Ti6RuBi (Pm-3), at 6 GPa by HSEsol+SOC -> atomic volume 15.8 Å³ per atom
HfVSe3Te (Pm), spins alternating (001) planes by MVS -> electronic density of states near the Fermi level (within about 0.4 eV) 0.539 states/eV per atom, near-E_F spin polarization 5.99 %, largest local magnetic moment (spin contribution) 1.494 μ_B
orthorhombic Co₃MoW₂ (#25), +2.4% biaxial strain in the (010) plane, other dimensions held by DFT (r2SCAN) -> electronic density of states near the Fermi level (within about 0.2 eV) 1.160 states/eV per atom, ⟨σ_∥⟩ (tension positive) 12.93 GPa
hexagonal MnHfC (#189), -1.6% biaxial strain in the (0001) plane by DFT (r2SCAN) -> electronic density of states near the Fermi level (within about 0.2 eV) 0.514 states/eV per atom, strain energy 11.48 meV atom⁻¹, ⟨σ_∥⟩ (tension positive) -10.35 GPa
hexagonal LaFCl₂ (#194) by DFT (r2SCAN) -> calculated minimum direct energy gap 5.221 eV
rhombohedral AlBi₂RuO₆ (#148) by DFT (r2SCAN) -> net magnetic moment μ 0.10 Bohr magnetons per atom
orthorhombic Ni₂Ru₃Mo (#38), -2% uniaxial strain along [100] by r2SCAN+rVV10 -> atomic volume 12.7 Å³ per atom
trigonal AgNa₂F₃ (#164) by DFT-LDA -> calculated minimum direct energy gap 1.861 eV
trigonal Pb₂Zr₃HfAs₂ (#164), P-3m1 order with 0% unlike pairs by HSEsol+SOC -> calculated band-gap energy 0.00 eV
orthorhombic Ga₃Al₃Mn₂ (#21) by DFT (PBEsol) -> electronic density of states near the Fermi level (within about 0.2 eV) 0.380 states/eV per atom, near-E_F spin polarization 40.57 %, largest local magnetic moment (spin contribution) 1.960 μ_B
tetragonal Zr₂SrPbO₆ (#123), at 6 GPa by PBEsol0 -> calculated minimum direct energy gap 5.119 eV
tetragonal GaCd₂LiS₄ (#82) by DFT (PBEsol) -> calculated band-gap energy 1.92 eV
orthorhombic IrAsTe (#29) by hybrid DFT (HSE06) -> calculated minimum direct energy gap 1.952 eV, median optical transition energy 4.600 eV
orthorhombic ZrGeW₂Si₂ (#38) by DFT (PBEsol) -> electronic density of states near the Fermi level (within about 0.2 eV) 0.481 states/eV per atom
Sr4CaHg (P4/mmm) by rev-vdW-DF2 -> E_form -0.19 eV per atom
monoclinic C₄H₁₂Al₂B₁₂Cl₁₂ (#14), at 2 GPa by HSE06+D3 -> calculated band-gap energy 4.42 eV